Simulation summary

Compound & Symmetry & Case & Method & Remark & Ballistic conductance normalised to width [G₀/nm] & Conductance per unit cross-section in the ballistic limit [×10¹⁵ S/m²] & Sharvin conductance per unit area relative to the bulk value & Conductivity ratio σ/σ$_{bulk}$ assuming equal, constant relaxation times \\
\hline
OsAl & Pm$\bar{3}$m, #221 & isolated 0.85 nm thick (110) slab, 4-monolayer film, J ∥ [001], 300 K & PBEsol + non-self-consistent spin-orbit coupling on rescaled r2SCAN geometries & not checked against measurements & 11.0 & 1.01 & 0.829 & 0.614 \\